DFT results

At the r²SCAN level, a (100)-oriented TiPdNiAu surface (No. 119) (9.6 Å slab) shows an electronic density of states near the Fermi level (within about 0.2 eV) of 0.748 states/eV per atom.

According to r²SCAN+D3(BJ)-ATM, OsO2Cl2 (No. 139) has an electronic density of states near the Fermi level (within about 0.2 eV) of 0.609 states/eV per atom, a spin polarisation near the Fermi level of -43.58 % and a largest on-site spin moment of 0.272 μ_B.

According to LDA, a (11-20)-oriented VPdS2 surface (No. 187) (7.7 Å slab) has an electronic density of states near the Fermi level (within about 0.2 eV) of 0.663 states/eV per atom.

According to r²SCAN, the (100) surface of Ti2VGe2 (P4/mbm) (9.8 Å film) has an electronic density of states near the Fermi level (within about 0.2 eV) of 0.581 states/eV per atom, a spin polarisation near the Fermi level of -31.85 % and a largest on-site spin moment of 2.197 μ_B.

At the r²SCAN level, a (100)-oriented CaCoNiSi2 surface (No. 119) (5.8 Å slab) shows an electronic density of states near the Fermi level (within about 0.2 eV) of 0.573 states/eV per atom.

At the HISS level, HfMnIrRh (No. 216) shows an electronic density of states near the Fermi level (within about 0.2 eV) of 0.164 states/eV per atom, a spin polarisation near the Fermi level of 91.38 % and a largest on-site spin moment of 4.354 μ_B.

At the LDA level, a (100)-oriented Zr3CoGe2 surface (No. 62) (10.6 Å slab) shows an electronic density of states near the Fermi level (within about 0.2 eV) of 0.736 states/eV per atom.

At the r²SCAN+rVV10 level, the (100) surface of Zr2Si (I4/mmm) (7.7 Å film) shows an electronic density of states near the Fermi level (within about 0.2 eV) of 1.123 states/eV per atom.

At the optB88-vdW level, the (10-10) surface of RhNiP (P-62m) (15.3 Å film) shows an electronic density of states near the Fermi level (within about 0.2 eV) of 0.573 states/eV per atom.

At the HSE03 level, a (010)-oriented La8CuSn2 surface (No. 2) (12.9 Å slab) shows an electronic density of states near the Fermi level (within about 0.2 eV) of 0.727 states/eV per atom.

According to r²SCAN+SOC, a (110)-oriented full-Heusler MgPd2Sb surface (6.8 Å slab) has an electronic density of states near the Fermi level (within about 0.2 eV) of 0.537 states/eV per atom.

At the BEEF-vdW level, an ultrathin sheet of TaMoSe4 (No. 8) (layer count 2) shows an electronic density of states near the Fermi level (within about 0.2 eV) of 0.233 states/eV per atom.

According to PBEsol+SOC, rock-salt neptunium monotelluride has an electronic density of states near the Fermi level (within about 0.2 eV) of 3.529 states/eV per atom, a largest on-site spin moment of 3.554 μ_B and a maximum absolute local orbital moment of 3.467 μ_B.

At the r²SCAN level, a (100)-oriented film of rhodium monoarsenide (ca. 11 Å thick) shows an electronic density of states near the Fermi level (within about 0.2 eV) of 0.618 states/eV per atom.

At the GGA-PBEsol level, a (001)-oriented CaMg3Zn surface (No. 11) (7.8 Å slab) (remark: doubtful) shows an electronic density of states near the Fermi level (within about 0.2 eV) of 0.539 states/eV per atom.

According to HSE, a (11-20)-oriented film of ordered Hf0.75Ti0.25P (ca. 7 Å thick) has an electronic density of states near the Fermi level (within about 0.2 eV) of 0.433 states/eV per atom.